DFT results

With r²SCAN, we obtain for a Ga atom (bonded to 4 O; 3.50 Å from the defect) at interstitial H (charge -1; as a hydroxyl; nearest metals In at 2.5 Å, In at 2.5 Å, In at 2.8 Å, Zn at 2.8 Å and In at 3.0 Å) in amorphous InGaZnO4 (cooled at 270 K/ps) (remark: not checked against measurements; a learned potential made the glass; metals trap two of the electrons, and in HSE06 such forms are almost never as stable as charge +1; without the cell's charged background, about 0.2 eV higher per unit of positive charge; with the core hole its sign may differ) a ΔEB(Ga 1s, initial state) with respect to the pristine-film Ga average of -0.08 eV and an initial-state Ga 1s core-level binding energy shift relative to the same atom in the defect-free structure of -0.15 eV.